First-principles data

BiGaF6 (R-3), ε_biax = -1% in the (11-20) plane by PET-OMAD-S (machine-learned potential) => lowest optical phonon frequency at Γ (imaginary shown as negative) 97.56 cm⁻¹
germanium(II) sulfide (Pmn21) by DFT-LDA (remark: doubtful; without LO-TO splitting) => maximum zone-center phonon frequency (no LO-TO splitting) 190 cm⁻¹